GdZnSn2 (space group P4/nmm, No. 129)
functional: r²SCAN
bulk modulus K: 65 GPa

Tl2PtI5Cl (space group P21)
functional: r²SCAN+rVV10
ΔHf: -0.54 eV atom⁻¹

SrCe4O9 (space group I-4, No. 82)
functional: HSE06
theoretical E_gap: 3.59 eV

Fr2PoSe4 (space group Cmcm, No. 63)
functional: r²SCAN+rVV10
crystal density: 6.19 g/cm³